First-principles data

N in bcc W (at the Σ3 (110) twist GB), interstitial segregant, 1.17 atoms/nm² of boundary by r²SCAN -> nearest-neighbour N–W spacing (minimum) 2.02 angstrom, net Bader charge of the N solute atom -1.66 e, normal expansion relative to the clean grain boundary 0.04 angstrom